At the r²SCAN with semicore states level, a Zn atom (bonded to 4 O at 1.92 to 2.03 Å) in amorphous In-Ga-Zn-O (In:Ga:Zn = 1:3:2) (defect-free, melt-quenched sample 2) (remark: such values missed their lab check; a learned potential made the glass) shows a zinc-67 quadrupolar coupling C_Q of 24.6 MHz. At the HSE06 on r²SCAN geometries level, a Zn atom (bonded to 4 O at 1.94 to 2.10 Å) in amorphous In-Ga-Zn-O (In:Ga:Zn = 5:1:3) (defect-free, melt-quenched sample 2) (remark: such values missed their lab check; a learned potential made the glass) shows a zinc-67 quadrupolar coupling C_Q of 14.8 MHz. According to r²SCAN, a Zn atom (bonded to 4 O; to 3 O without the defect; 2.74 Å from the defect) at an O vacancy holding one H (charge +1; as H on metal; the missing O was bonded to 4 Zn; nearest metals Zn at 1.7 Å, Zn at 2.1 Å, Zn at 2.7 Å, Zn at 2.7 Å and Ga at 3.2 Å) in a-GaZnO (Ga:Zn = 1:5) (remark: such values missed their lab check; a learned potential made the glass) has a zinc-67 quadrupolar coupling C_Q of -23.8 MHz and an electric field gradient asymmetry parameter of 0.84. At the HSE06 on r²SCAN geometries level, a Zn atom (with a share of the trapped electrons; neighbours O at 2.00, 2.01, 2.14 and 2.15 Å; nearest metal In at 2.72 Å; 5.16 Å from the defect) at an O vacancy holding one H (charge -1; as H on metal; the missing O was bonded to 2 In and 2 Ga; nearest metals Ga at 2.1 Å, In at 2.4 Å, Ga at 2.4 Å, In at 2.8 Å and In at 3.2 Å) in melt-quenched amorphous InGaZnO₄ (quench rate 270 K/ps) (remark: such values missed their lab check; a learned potential made the glass; it may ionize in a larger cell; metals trap two of the electrons, and in HSE06 such forms are almost never as stable as charge +1; includes a lasting rearrangement of the glass; the sign means little, as η is near 1) shows a zinc-67 quadrupolar coupling C_Q of 15.0 MHz and an electric field gradient asymmetry parameter of 0.98.